First-principles data

HSE12 gives the (100) facet of NiCo3Mn4 [I4/mmm] (film thickness 6.0 Å) a calculated E_gap of 0.00 eV.
DFT-HSE06 predicts that the (010) facet of VNbTa3 [C2/m] (film thickness 4.5 Å) has a calculated E_gap of 0.00 eV.
HSE12 gives the (100) surface of tetragonal BaO2 [I4/mmm] (20.8 Å film) a calculated E_gap of 3.41 eV.
DFT (LDA) gives the (11-20) surface of CsO3Cl [R3m] (9.5 Å film) a calculated E_gap of 5.28 eV.
HSEsol gives a thin film exposing the (11-20) face of Ag2LaCa2Ge2 (slab thickness of about 11 Å, surface indexed in the ordered cell) a calculated E_gap of 0.00 eV.
BEEF-vdW gives La6As2SbBi3 [C2/m] a calculated E_gap of 0.00 eV.
DFT-HSE06 predicts that a thin film exposing the (100) face of AlAu6Pd2 (thickness: approx. 14 Å, indexing: ordered cell, substitution: Pt for outermost Au) has a calculated E_gap of 0.00 eV.
DFT-r2SCAN predicts that the (110) surface of WMoSi2 [P4mm] (6.7 Å film) has a calculated E_gap of 0.00 eV.